First-principles data

## Pt1 S1 Te1 [No. 6]
r2SCAN+D3(BJ) results
electronic DOS in a window of about ±0.4 eV centered on the Fermi energy: 0.301 states/eV per atom